DFT results

| Formula | Theory | Coverage of CO [ML] |
|---|---|---|
| Pd3Ag/Ru(0001) at −1.5% strain, 120 °C | RPBE energies in a Boltzmann average over cells with 0 to 3 CO | 0.24 |
| Rh₃Au-coated iridium (111) at 110 °C under a strain of +1.5% | RPBE energies in a Boltzmann average over cells with 0 to 3 CO | 0.50 |
| Pd₃Pt/Ag/Pd(111) under −0.5% strain at 0 °C | RPBE energies in a Boltzmann average over cells with 0 to 3 CO | 0.49 |
| platinum on nickel on ruthenium (0001) at a temperature of 200 °C | RPBE energies in a Boltzmann average over cells with 0 to 3 CO | 0.00 |
| Ni3Pd/Ni(111) at +2% strain, 220 °C | RPBE energies in a Boltzmann average over cells with 0 to 3 CO | 0.25 |